Calculated properties

Formula, System, Functional, Remark, Distortion energy of the surface on adsorption [eV], Adsorbate preparation energy [eV], Interaction energy between the distorted adsorbate and distorted surface [eV], Adsorption energy contribution from nonlocal vdW correlation [eV]
Nb(NtBu)(NEt2)3 adsorbed on α-cristobalite SiO2(101) with 4.9 single silanols per nm², 0.61 intact molecules per nm², r2SCAN+rVV10, "at best metastable, as a reacted form is lower in r2SCAN+rVV10", 0.33, 0.27, -1.81, -0.76